Computed values

Sc2NiAs (Amm2, No. 38) (-2% (001) biaxial strain) was studied in DFT (r2SCAN), where its volume per atom equals 17.2 Å3/atom.